DFT results

Formula; Symmetry; Method; Result
RbSb2; C2/m; HSE06; computed band gap 0.88 eV
Sc7Te; Cmcm; r2SCAN; "n(Sc 3d) per atom summed over filled states 1.9; Sc 3d-band center vs. EF (occupied states) -0.85 eV; n(Te 5s) per atom summed over filled states 1.7; Te 5s-band center vs. EF (occupied states) -12.70 eV; n(Te 5p) per atom summed over filled states 4.6; Te 5p-band center vs. EF (occupied states) -4.52 eV"